CuInGaO4 (Imma) by MACE-MPA-0 (machine-learned potential) -> formation energy from the elements -1.43 eV atom⁻¹
Lu2 Mg1 S4 (No. 122) by PBEsol -> ρ_calc 6.430 g cm⁻³, average distance from each atom to its closest neighbor 2.582 Å, lattice parameter along the a axis 7.954 Å, c-axis lattice parameter 8.203 Å, smallest separation between any magnesium atom and another atom 2.565 Å
Al1 Ni2 P1 Ti2 (No. 160) by PET-OMat-S (machine-learned potential) -> G_VRH 78.06 GPa, E_Hill 197.4 GPa, c11 239.9 GPa, c12 89.82 GPa, c13 84.84 GPa, c33 258.8 GPa
Hf5 N6 Zr1 (No. 189), +2.25% strain applied along the [0001] axis by r²SCAN+SOC -> near-Fermi-level density of states (DOS, window half-width ≈ 0.4 eV) 0.275 states/eV per atom
ordered InSe₀.₅S₀.₅ (No. 160), [11̄00]–[0001] shear strain: +1.12% by SevenNet-l3i5+D3(BJ) (machine-learned potential) (remark: without LO-TO splitting) -> ω_max(Γ) 263 cm^-1
Co3 Cu3 Fe2 (No. 99), (001) plane strained biaxially by +3.6%, remaining dimensions unchanged by PBE -> calculated bandgap 0.00 eV
Cu1 Te2 Zn1 (No. 123) by PBEsol -> near-Fermi-level density of states (DOS, window half-width ≈ 0.4 eV) 0.468 states/eV per atom
Hf1 O2 (No. 137), (001) plane strained biaxially by +1.6%, remaining dimensions unchanged by GW (G0W0@PBE) -> calculated bandgap 6.12 eV [experiment: unstrained Hf1 O2 (monoclinic, P21/c): band gap = 5.7 eV]
Co3 Ni2 Si10 (No. 139), (110) biaxial strain, ε = -1.6% by PBE -> mean atomic volume 12.8 A^3/atom
As2 Ga3 P1 (No. 156), (0001) biaxial strain, ε = +0.5% by r²SCAN+D3(BJ) -> calculated minimum direct energy gap 0.989 eV
InGaO3 (R32), -1.5% biaxial strain in the (0001) plane by PBE -> average electron effective mass 0.17 m_e
beta-InSe, (0001) biaxial strain, ε = -3% by LDA -> minimum optical phonon frequency ω_min at the Γ point (imaginary modes negative) 16.90 cm^-1
Ag (Fm-3m) by LDA -> bulk modulus K 139 GPa [experiment: bulk modulus = 100.7 GPa (298 K, isothermal)]
rutile SnO₂, -1.5% strain applied along the [100] axis by PBEsol (remark: doubtful) -> minimum optical phonon frequency ω_min at the Γ point (imaginary modes negative) 105.0 cm^-1
Cd1 Ce1 Ni4 (No. 216), +0.75% strain applied along the [001] axis by PBE -> strain energy per atom 0.256 meV/atom, tension-positive uniaxial stress 0.771 GPa
K1 La1 Nb1 O6 Ti1 (No. 216), at p = 2.5 GPa by optB88-vdW -> calculated bandgap 0.00 eV
ordered MoS₁.₂₅Se₀.₇₅ (No. 156) by PBE+D3(BJ) (remark: doubtful) -> average ε∞ 13.55, directionally averaged long-wavelength refractive index 3.681
Cd3 Mg1 Te6 Zn2 (No. 156) by LDA (remark: doubtful: it includes the strain energy of another functional's geometry) -> formation energy from the elements -0.42 eV atom⁻¹
GaAlNSb (R3m) by LDA (remark: doubtful) -> near-Fermi-level density of states (DOS, window half-width ≈ 0.2 eV) 0.243 states/eV per atom, Fermi velocity averaged over the Fermi surface 9.223 10⁵ m/s
Pt1 Se2, atomically thin sheet, uniaxial strain of +4% in the sheet plane, transverse to the shortest primitive vector, no Poisson relaxation by WC -> calculated minimum direct energy gap 1.315 eV
ordered Ge₀.₆₂₅Si₀.₃₇₅ (No. 156), at p = 1.5 GPa by PBEsol -> mean atomic volume 21.2 A^3/atom
Au2 K3 O2 Rb3 (No. 115) by PBE (remark: doubtful: the gap is so narrow that the bands may be inverted) -> average electron effective mass 0.33 m_e
ScTe (P63/mmc), +3% uniaxial strain along [11-20], other dimensions held by PET-OMAD-S (machine-learned potential) -> strain energy per atom 6.084 meV/atom, tension-positive uniaxial stress 2.615 GPa
PbFCl-type CaHBr, (001) biaxial strain, ε = +2% by PBE+D3(BJ) -> lattice strain perpendicular to the (001) planes -4.334 %